Calculated properties

δ′-NbN in P63/mmc was studied in optB86b-vdW (remark: doubtful: it includes the strain energy of another functional's geometry), where its formation energy from the elements equals -1.37 eV atom⁻¹. As measured, NbN (phase not stated) has a formation enthalpy of -235.1 kJ/mol (298 K).
Within PBE, a sheet of ordered Na₀.₅Li₀.₅NbBr₆ in No. 7 (thickness 1 layer) (remark: doubtful: it includes the strain energy of another functional's geometry) is found to have a formation energy from the elements of -1.15 eV atom⁻¹.
TiNbB₄ in No. 71 was studied in r2SCAN (remark: doubtful: it includes the strain energy of another functional's geometry), where its formation energy from the elements equals -0.95 eV atom⁻¹.
wurtzite CdTe was studied in RPBE+D3 (remark: doubtful: it includes the strain energy of another functional's geometry), where its formation energy from the elements equals -0.37 eV atom⁻¹. Experimentally, CdTe (F-43m) has a formation enthalpy of -92.5 kJ/mol (single crystal, 298 K).
Within PBEsol, Pb₂SnCd₂S₅ in No. 160 is found to have a formation energy from the elements of -0.52 eV atom⁻¹.
TaV₂C₃ in No. 190 was studied in PBEsol, where its formation energy from the elements equals -0.13 eV atom⁻¹.
CoNiB₂ in No. 31 was studied in LDA (remark: doubtful: it includes the strain energy of another functional's geometry), where its formation energy from the elements equals -0.38 eV atom⁻¹.
ordered Mg₀.₂₅Zn₀.₇₅O in No. 36 was studied in r2SCAN+rVV10 (remark: doubtful: it includes the strain energy of another functional's geometry), where its formation energy from the elements equals -2.01 eV atom⁻¹.